[linear response in r2SCAN] LiSn3 (No. 221): e-ph coupling parameter λ from the r²SCAN meta-GGA = 1.46